DFT results

Crystal & Case & Method & Remark & Result \\
\hline
otherwise H-covered Si(001) with a (2×1) reconstruction & reaction GeH3SiH3(g) → GeH2SiH3* + H* (dissociative adsorption) at neighbouring atoms of two dimers in one row (bare Si and bare Si), 2.36 nm² supercell & transition-state theory on rev-vdW-DF2//r2SCAN+rVV10 & r2SCAN+rVV10 missed its lab check on barriers & log10 of the rate in s⁻¹ per unoccupied site for gas-phase reactant at 1 Torr crossing the barrier at 600 °C 4.4; log10 of the rate in s⁻¹ per unoccupied site for gas-phase reactant at 1 Torr crossing the barrier at 800 °C 3.9; log10 of the rate in s⁻¹ per unoccupied site for gas-phase reactant at 1 Torr crossing the barrier at 1000 °C 3.6; log10 of the surface reaction rate constant in s⁻¹, starting from the adsorbed state, at 400 °C 12.1; log10 of the surface reaction rate constant in s⁻¹, starting from the adsorbed state, at 600 °C 12.1; log10 of the surface reaction rate constant in s⁻¹, starting from the adsorbed state, at 800 °C 12.2 \\
α-cristobalite SiO2(101) with 4.9 Q3 silanols (single Si-OH) per nm² & reaction O-Mn(C5H5)* + H2 → O-MnH* + CpH (co-reactant's ligand exchange; following O-H* + MnCp2 → O-Mn(C5H5)* + CpH; the grafted Mn is bonded to one O and one OH of the surface), 1.63 nm² supercell & transition-state theory on r2SCAN+rVV10 & this method missed its lab check on barriers; a lower path may exist; a second program differs on some of this step's energies; the products lie above the transition state; the reference surface isn't in its lowest form; the reference surface relaxed to a lower form & log10 of the rate in s⁻¹ per unoccupied site for gas-phase reactant at 1 Torr crossing the barrier at 100 °C -10.1; log10 of the rate in s⁻¹ per unoccupied site for gas-phase reactant at 1 Torr crossing the barrier at 200 °C -7.2; log10 of the rate in s⁻¹ per unoccupied site for gas-phase reactant at 1 Torr crossing the barrier at 300 °C -5.3; log10 of the rate in s⁻¹ per unoccupied site for gas-phase reactant at 1 Torr crossing the barrier at 400 °C -4.0 \\
germanium (100) surface in the 2×1 reconstruction with one hydrogen atom at each end of every dimer & etch step (*Ge)2(*GeH)Ge• + CHF3(g) → (*Ge)2(*GeH)GeF + CHF2(g) (the dangling bond taking F from CHF3), cell area 1.28 nm² & transition-state theory on r2SCAN+rVV10 & this method missed its lab check on barriers; semilocal DFT tends to lower or remove radicals' barriers & log10 of the forward rate per vacant site (s⁻¹) from the gas at a reactant partial pressure of 1 Torr and 25 °C -17.3; log10 of the forward rate per vacant site (s⁻¹) from the gas at a reactant partial pressure of 1 Torr and 250 °C -8.4; log10 of the forward rate per vacant site (s⁻¹) from the gas at a reactant partial pressure of 1 Torr and 600 °C -3.4; log10 k (k in s⁻¹, reaction from the adsorbed state, 25 °C) -10.1; log10 k (k in s⁻¹, reaction from the adsorbed state, 250 °C) -0.1 \\